First-principles data

1. C20H10CoN12 [P-1]: r²SCAN+rVV10 minimum N–H interatomic distance 1.03 Å, minimum C–H interatomic distance 1.08 Å, minimum C–N interatomic distance 1.16 Å, first-neighbor distance r(N–N) 1.31 Å, first-neighbor distance r(C–C) 1.38 Å, minimum Co–N interatomic distance 2.05 Å